Calculated properties

Li$_3$Cu$_3$As$_2$S$_8$ (P$\bar{4}$) by r²SCAN => volumetric mass density 3.37 g cm⁻³, formation energy with respect to competing phases 23 meV per atom, E$_{coh}$ per atom 3.47 eV per atom
NaLiGeP2 (P2/m) by r²SCAN => B$_0$ 39 GPa
α-AlF3 (R-3c) by r²SCAN => volumetric mass density 3.24 g cm⁻³, formation energy with respect to competing phases -3833 meV per atom, E$_{coh}$ per atom 5.43 eV per atom; vs lab value: density 3.07 g/cm³ (288 to 298 K), cohesive energy 5.35 eV per atom (heats of formation)
Sr$_2$AlSiBO$_7$ (P2$_1$) by r²SCAN => B$_0$ 123 GPa
HfP$_2$O$_6$ (P2$_1$) by r²SCAN => volumetric mass density 4.36 g cm⁻³, formation energy with respect to competing phases 80 meV per atom, E$_{coh}$ per atom 6.10 eV per atom
Hg$_3$Be$_4$Te$_7$ (C2) by r²SCAN => volumetric mass density 6.65 g cm⁻³, formation energy with respect to competing phases 26 meV per atom, E$_{coh}$ per atom 2.65 eV per atom
PrCr$_2$Si$_2$C (P4/mmm) by PBEsol => G 124 GPa, Young's modulus of elasticity 299 GPa
(012)-oriented Nb$_3$W surface (Pmma) by r²SCAN => WF 3.80 eV